First-principles data

* m-Hf₀.₅Zr₀.₅O₂ (110) slab in vacuum (P21/c, 16 cation layers), clean surfaces, Hf and Zr occupying alternate lattice planes: one-shot HSE06 on r²SCAN+rVV10 orbitals and geometries (remark: not checked against measurements; the k-mesh can miss a band edge) ionization energy (IE) on the side with the higher vacuum energy 6.72 eV, ionisation energy on the lower-vacuum-level side 6.55 eV, electron affinity of the surface with the higher vacuum level 1.61 eV, lower-vacuum-level-side electron affinity 1.45 eV, theoretical energy gap (counting any surface states) 5.10 eV
* a free-standing (110) film of 8 cation layers cut from polar orthorhombic (Pca21) ZrO2, polar axis c, at +3% biaxial strain, bare: one-shot HSE06 on r²SCAN+rVV10 orbitals and geometries (remark: not checked against measurements; the k-mesh can miss a band edge) IP (average of both sides) 6.84 eV, depth of the conduction band minimum below the vacuum level, averaged over both faces 1.50 eV, theoretical energy gap (counting any surface states) 5.35 eV